Calculated properties

HSE06 on r2SCAN geometries run on low-density amorphous InGaZnO4 (4.75 g/cm³), O atom (of a hydroxyl; neighbours Zn at 2.05 Å (which has 4 O), In at 2.10 Å (5 O), Zn at 2.10 Å (4 O); H at 1.042 Å; 1.04 Å from the defect) at interstitial H (charge +1; as a hydroxyl; nearest metals Zn at 2.5 Å, In at 2.6 Å, Ga at 2.6 Å, Zn at 2.6 Å and Zn at 2.8 Å) (remark: such values missed their lab check; a learned potential made the glass; includes a lasting rearrangement of the glass) finished: quadrupole coupling C_Q of ¹⁷O = 3.72 MHz, field-gradient asymmetry η = 0.44